| formula | theory | remark | result |
|---|---|---|---|
| beryllium-doped c-BN with a doping level of 10^19.2 cm⁻³, grown in 10^−3.5 bar of hydrogen at 825 °C (anion share 1) and post-annealed at 575 °C | VASP (PBEsol) | hydrogen from H2 or its compound with the anion, whichever gives it the lower chemical potential | log10 hole carrier concentration (cm-3) 18.57; acceptor level above the valence band maximum 0.174 eV; chemical-potential supersaturation 0.640 eV |
| 4H-SiC crystal grown at 2200 °C (anion share 1) with Al incorporated at 10^18.3 cm⁻³ | Our DFT code (r²SCAN) | - | log10 hole carrier concentration (cm-3) 17.67; log10 of the compensating charge concentration in cm⁻³ 13.76; chemical-potential supersaturation -1.84 eV |
| crystal of WSe2 with arsenic doping of 10^17.1 per cm³, thermally annealed at 425 °C following 1100 °C growth at anion share 0.15 under hydrogen at 10^−3.5 bar | VASP (PBEsol with hybrid band edges) | - | log10 hole carrier concentration (cm-3) 16.44; acceptor level above the valence band maximum 0.189 eV; chemical-potential supersaturation -0.958 eV |
| WSe2 grown at 950 °C (anion share 0.7) with Nb at a doping level of 10^20.3 cm⁻³ | HSE06 defect energies in mass action | - | log10 hole carrier concentration (cm-3) 20.30; chemical-potential supersaturation -0.364 eV |